DFT results

1. Al2NiIr2Ru3, thin film exposing the (110) face, thickness: approx. 8 Å, indexing: ordered cell, substitution: Cu for outermost Al: HSE03 work function 4.96 eV
2. ScPtIn2 [I4/mmm], (100) surface, 4.5 Å film: LDA work function 4.03 eV
3. PdCo3Fe4 [I4/mmm], (100)-oriented surface, 9.6-Å-thick slab: HSE work function 4.54 eV
4. La2AsSb [P4/mmm], (110)-oriented surface, 18.9-Å-thick slab: GGA-PBEsol work function 3.96 eV
5. Zn2IrGe [P63/mmc], (0001)-oriented surface, 8.2-Å-thick slab: v2-sregTM work function 3.93 eV
6. TiTaMo2 [Cmcm], (001) surface, 4.5 Å film: r²SCAN+SOC work function 4.61 eV
7. AuRh2Y2 [P4/mbm], (101)-oriented surface, 10.1-Å-thick slab: GGA-PBEsol work function 3.36 eV
8. Al3V5 [I4/mmm], (100)-oriented surface, 5.5-Å-thick slab: r²SCAN work function 4.52 eV